Simulation summary

compound, symmetry, case, method, result
rhombohedral LiFe3Hf2V2O12, "R3, #146", -, r2SCAN+U, V/N 10.8 Å3/atom
Ti2Fe2GaC3, P63/mmc, "double counting: fixed, bands: pbesol, kelvin: 600", "PBEsol+DMFT at 600 K with a fixed double counting, paramagnetic", "energy gap from paramagnetic DMFT 0.0 eV; mass renormalisation factor within DMFT 1.28; DMFT-calculated electronic heat capacity coefficient per f.u. 11.2 mJ/(mol K²); DMFT long-time local moment along one axis in the paramagnetic state, maximum over sites 0.23 μB; largest DMFT instantaneous local moment m_inst along the spin quantisation axis 1.70 μB"
Zn3InGaN4, P-43m, -, r2SCAN meta-GGA, E_f 0.11 eV atom⁻¹
Al(NO3)2F, P41, -, r2SCAN+rVV10, V/N 12.2 Å3/atom